Calculated properties

Crystal & Space group & System & Functional & Remark & Highest zone-center phonon [cm-1] \\
\hline
Mg2ZnPAs & P3m1 & - & LDA & without LO-TO splitting & 355 \\
SnS2 (tin disulfide) & - & two-dimensional (2D) nanosheet & PET-MAD-S 1.6 (machine-learned potential) & without LO-TO splitting & 367 \\
Y2Ge2Te5 & #164 & - & LDA & without LO-TO splitting & 197 \\
orthorhombic TiPd martensite & - & +1.5% axial strain in the [010] direction & r2SCAN & without LO-TO splitting & 241 \\
InGaAlAs3 & #8 & - & PET-OMat-S+D3(BJ) (machine-learned potential) & without LO-TO splitting & 369 \\
HfSe2 (hafnium diselenide) & #136 & - & PBEsol & without LO-TO splitting & 248 \\
MgTaNbO6 & P42nm & +1.5% biaxial strain in the (001) plane & PBEsol & without LO-TO splitting & 845 \\
CdZn2SeTe2 & #8 & - & LDA & without LO-TO splitting & 220 \\